Simulation summary

[revPBE] BaSe (Fm-3m), on the lattice of PbSe: calculated band gap = 1.6 eV [experimental value: unstrained BaSe (NaCl type, Fm-3m): band gap 3.42 eV (single crystal, 2 K, indirect, X conduction band to Γ valence band)]
[GGA-PBE] Ga4Al2P3As3 (Cm), +1% uniaxial strain along [010]: calculated band gap = 0.9 eV
[r²SCAN] MgTiInC (P-6m2), on the lattice of MgZrInC: calculated band gap = 0.0 eV
[LDA] CdZnSeTe (P3m1): calculated band gap = 0.0 eV
[HSE06@PBE] BWO (Cmce): calculated band gap = 1.8 eV
[LDA] LiBiGe2O6 (P4/mmm), at 3 GPa: calculated band gap = 0.5 eV
[LDA] brookite titania (Pbca), +2.4% biaxial strain in the (001) plane: calculated band gap = 2.2 eV [experimental value: unstrained TiO2 (brookite, Pbca): band gap 3.2 eV (approximate)]
[GGA-PBEsol] MgCdZn4O6 (P2/m), +1.6% biaxial strain in the (001) plane: calculated band gap = 0.5 eV
[r²SCAN] silicon ditelluride (P-3m1): calculated band gap = 0.0 eV
[HSE06@PBE] InGa2Al3N6 (Cm), -1.2% biaxial strain in the (010) plane: calculated band gap = 3.4 eV
[LAK] SnSiGe2O8 (Imm2): calculated band gap = 2.9 eV
[GGA-PBE] Cd2HgS2Se (P3m1), +0.8% biaxial strain in the (0001) plane (remark: doubtful: the gap is so narrow that the bands may be crossed or inverted): calculated band gap = 0.0 eV